Q: What does HSE06 give for YAl(BO3)2 (space group Ibam)?
A: The calculated energy gap is 6.3 eV.